First-principles data

[hybrid DFT (HSE06)] HfSn2PtS8 (space group C2/m) (remark: without LO-TO splitting): highest zone-center phonon frequency = 344 cm⁻¹
[DFT (PBEsol)] Co2Zn2N (space group No. 123): volume = 10.8 Å³ per atom